DFT results

Task: estimate the HSE06 ΔSCF on r²SCAN+rVV10 geometries result for a C atom (bonded to H, N and C, and to Si of the surface) of intact adsorbed pyrrole on dried non-crystalline SiO2 with strained, surface-exposed Si and free OH at an areal density of 1.4 nm⁻² (coverage 0.69 per nm²) (remark: its lab check passed, but had no case like this; one small patch, and a learned potential made the glass; the surface is metastable, as it has a lower form).
Answer: core-level C 1s binding energy (from the vacuum level of the adsorbate-free surface, calibrated to one measured line) 292.15 eV